First-principles data

[RPBE ΔSCF on r2SCAN+rVV10 geometries] Ru(0001)-(2×2) with 0.25 ML of O in hcp sites, surface Ru atom (bonded to 9 Ru, and to S of the adsorbate; 1.2 Å below the adsorbate-free surface's top heavy atom) beside intact adsorbed PhSH, coverage 0.99 per nm² (remark: its lab check passed, but had no case like this; at best metastable, as a reacted form is lower): binding energy of the Ru 3d5/2 photoemission line (zero at the Fermi level, calibrated using one measured line) = 279.67 eV, Ru 3d5/2 binding energy shift relative to the substrate peak = -0.33 eV